DFT results

Compound & System & Functional & min. optical phonon freq. at Γ (imag. as negative) [cm⁻¹] \\
\hline
germanium telluride & two-dimensional structure & optB88-vdW & 61.23 \\